DFT results

| compound | system | functional | remark | result |
|---|---|---|---|---|
| amorphous Al2O3 with 7.2 OH/nm² | reaction O-H* + MoCl5 → O-MoCl4* + HCl at a full inhibitor layer of bis(dimethylamino)dimethylsilane (bound by SiMe2(NMe2)2 + H* → SiC4H12N* + C2H7N; 1.8 per nm²), 1.11 nm² cell, gas at 10 Pa | transition-state theory on optB88-vdW//r²SCAN+rVV10 | not checked against measurements; from a constrained structure, not a true saddle; one patch of a glass that a learned potential made; the slab has a lower form; the top may be a constrained point on the way into the layer; with estimated vibrations | Arrhenius activation energy of the reaction from the adsorbed state (400 °C) 0.36 eV; log10 of the rate constant of the reaction from the adsorbed state in s⁻¹ (400 °C) 9.5; log10 of the reverse rate constant in s⁻¹ (400 °C) 10.4; log10 of the reaction probability per collision (400 °C) -1.9 |
| OH-terminated α-cristobalite SiO2(101) bearing 4.9 single Si–OH groups per square nanometer | N atom (in C6H16MoN3; bonded to 2 C and Mo) of the adsorbed product of the step O-Mo(NtBu)2(NMe2)* → O-Mo(NtBu)(NMe2)(NH)* + Me2C=CH2 (earlier: Mo(NtBu)2(NMe2)2 binds at O-H and loses NMe2 as HNMe2), coverage 0.61 per nm² | HSE06 ΔSCF on r²SCAN+rVV10 geometries | not checked against measurements; the product may have lower forms | core-level N 1s binding-energy shift (relative to N bonded to 2 C and Mo in gaseous Mo(NtBu)2(NMe2)2) 1.05 eV |
| amorphous HfO2 on amorphous In3GaZn2O8 | Zn atom (bonded to 3 O at 1.84 to 2.07 Å and 1 N at 1.92 Å; bonded to the added N; 1.9 Å into the amorphous In3GaZn2O8 from the interface) at N on O's site with added H (charge +3; spin moment 1 μB; 1.8 Å into the amorphous In3GaZn2O8 from the interface) in a stack | HSE06 ΔSCF | atoms' shifts narrowly missed their lab check; one small model of the interface; the mean of any spin-split line; includes a wider rearrangement of the stack; atoms move off their sites; a lower structure may be missing | core-level Zn 2p binding-energy shift (relative to the same atom without the defect) 0.48 eV |
| free-standing (112) slab of tetragonal (P42/nmc) HfO2 with 3 cation layers | indexed on a 3.6 × 3.6 × 5.2 Å cell, bare, held to its symmetry | r²SCAN+rVV10 | not checked against measurements; keeps its phase only while its symmetry is held | surface stress along the cell's 5.04 Å edge (positive if tensile) -3.54 N/m; surface stress perpendicular to the cell's 5.04 Å edge (positive if tensile) 4.63 N/m; magnitude of the shear surface stress along the cell's 5.04 Å edge 0.01 N/m |